Simulation summary

Q: What does PBEsol give for a neutral Hg vacancy (next to 4 Te) in Cd2Hg2STe3 (Pmm2) (32-atom cell)?
A: The average outward displacement of the defect's nearest neighbors is -0.326 Å and the displacement d_max of the most displaced host atom is 0.360 Å.

Task: estimate the HSE06 result for V₆CrRu₅ (Immm).
Answer: calculated band gap 0.0 eV

Task: estimate the r²SCAN result for Sc₄Rh₂AuCu (R3̄m).
Answer: cell volume per atom 17 Å³ per atom

Q: What does HSE06 give for SrPb₃Zr₄Se₁₂ (Pm) (remark: doubtful: it includes the strain energy of another functional's geometry)?
A: The ΔE_mix vs. Pnma SrZrSe₃ and Pnma PbZrSe₃ is 12.61 meV atom⁻¹.

Q: What does optB88-vdW give for the (10-10) surface of CrRh5 (P-62m) (8.0 Å film)?
A: The density of electronic states g(E) within roughly 0.2 eV on either side of the Fermi level is 1.612 states/eV per atom.

Q: What does LDA give for Re replacing Ta (next to 3 N and 3 O) in TaNO (C2/m) (site fraction 1/12) (remark: doubtful: it includes the strain energy of another functional's geometry)?
A: The energy of substitution is 5.4 eV.

Task: estimate the HSE06 result for RbLiHgF6 (P312).
Answer: calculated band gap 0.0 eV

Task: estimate the PET-MAD-S 1.6 (machine-learned potential) result for a neutral In vacancy defect (site 1 of 3) in In₃Al₂N₃As₂ (Cm) (supercell size: 30 atoms, reference: pure elements).
Answer: formation energy E_f 1.6 eV

Task: estimate the r²SCAN result for a neutral Ga-on-Te antisite in CuGa2Te4 (I-42m) (35-atom cell).
Answer: average outward displacement of the defect's nearest neighbors 0.111 Å and displacement d_max of the most displaced host atom 0.378 Å

Task: estimate the TASK result for the (110) surface of ScNbO4 (C2/m) (11.1 Å film).
Answer: E_vac − E_VBM 7.2 eV

Q: What does PBEsol give for S replacing O in RaSrNiWO₆ (F4̄3m) (site fraction 1/24) (remark: not the ground state)?
A: The net spin magnetic moment per cell is 8 μB and the largest single-site spin moment (m_max) is 1.597 μB.

Q: What does SG4 give for Sr₃Y₂Pt₄ (C2/m)?
A: The density of electronic states g(E) within roughly 0.4 eV on either side of the Fermi level is 0.562 states/eV per atom.

Q: What does PET-MAD-S 1.6 (machine-learned potential) give for a neutral Hf-on-Ta antisite in HfTa₂Nb₃N₆ (P6̄m2) (supercell size: 48 atoms, reference: pure elements)?
A: The formation energy E_f is -1.3 eV.

Task: estimate the PBEsol result for Fe₂Pt₂Ni₃ (I4/mmm).
Answer: net magnetic moment μ 1.1 μB per atom

Task: estimate the MACE-MPA-0 (machine-learned potential) result for Bi replacing Mn in NaCl-type MnN (site fraction 1/16) (remark: not the ground state).
Answer: energy of substitution 4.7 eV

Q: What does SG4 give for Ir₁₄PtAl₃ (Cmmm) (middle dopant–dopant configuration)?
A: The density of electronic states g(E) within roughly 0.4 eV on either side of the Fermi level is 0.869 states/eV per atom.

Task: estimate the r²SCAN result for MgPrGa (P6̄2m).
Answer: density of electronic states g(E) within roughly 0.2 eV on either side of the Fermi level 0.902 states/eV per atom, spin polarisation of the electronic states near the Fermi level 48.27 % and largest single-site spin moment (m_max) 2.159 μB

Task: estimate the r²SCAN result for Cr replacing Al (6-fold site) in theta-Al₂O₃ (site fraction 1/12).
Answer: energy of substitution 2.3 eV

Q: What does r²SCAN give for the (0 0 1) face of PbTe₂ (Pnnm) (film thickness 9.5 Å)?
A: The E_vac − E_VBM is 4.6 eV.

Q: What does r²SCAN give for Ag substituting for Au in L10 AuCu (P4/mmm) (1 in 16)?
A: The density of electronic states g(E) within roughly 0.4 eV on either side of the Fermi level is 0.262 states/eV per atom.

Q: What does HSEsol give for the (3 1 1) face of IrPt₃ (Pm3̄m) (film thickness 11.7 Å)?
A: The vacuum work function is 5.7 eV.

Q: What does r²SCAN give for TaNb₂Mo₃ (Cmmm)?
A: The enthalpy of formation is -0.1 eV/atom.

Q: What does r²SCAN give for the (110) surface of NaPbIrH6 (F-43m) (7.8 Å film)?
A: The E_vac − E_CBM is 2.7 eV.

Task: estimate the BEEF-vdW result for a neutral Hf vacancy in HfNi3Ge2 (P63/mmc) (36-atom cell).
Answer: density of electronic states g(E) within roughly 0.4 eV on either side of the Fermi level 0.594 states/eV per atom

Task: estimate the r²SCAN result for Sb replacing Ta in TaO (Pm3̄m) (site fraction 1/12) (remark: doubtful: the average over energy may be far from the value at the Fermi level itself, and can even change the other way).
Answer: density of electronic states g(E) within roughly 0.4 eV on either side of the Fermi level 0.257 states/eV per atom

Q: What does r2SCAN+SOC give for the (100) surface of SrMg2PtIn (I4mm) (10.9 Å film)?
A: The vacuum work function is 3.2 eV.

Task: estimate the PBEsol result for vanadium replacing Zn in ilmenite ZnSnO₃ (12.5% V doping) (remark: doubtful: the moment doesn't fit the electron count, so bands are partly filled on this k-mesh).
Answer: net spin magnetic moment per cell 2.482 μB and largest single-site spin moment (m_max) 1.859 μB

Task: estimate the r²SCAN result for Ba₃Ca₄ (I4/mmm).
Answer: density of electronic states g(E) within roughly 0.2 eV on either side of the Fermi level 1.213 states/eV per atom

Q: What does GAM give for the (1 1 0) face of zircon-type YCrO₄ (film thickness 10.0 Å)?
A: The density of electronic states g(E) within roughly 0.2 eV on either side of the Fermi level is 0.601 states/eV per atom, the spin polarisation of the electronic states near the Fermi level is 99.99 % and the largest single-site spin moment (m_max) is 1.488 μB.

Q: What does HISS+SOC give for the (0 1 0) face of Bi₂Se₂Te (Immm) (film thickness 8.7 Å)?
A: The E_vac − E_VBM is 5.7 eV.

Task: estimate the r²SCAN result for Cu replacing Pd (12-fold site) in YPd₅Si (P4/mmm) (site fraction 1/20).
Answer: energy of substitution 1.2 eV

Q: What does r2SCAN+D3(BJ) give for a 2D form of MoSSe (Pnnm) (1-layer-thick film)?
A: The m_e* is 0.46 m_e.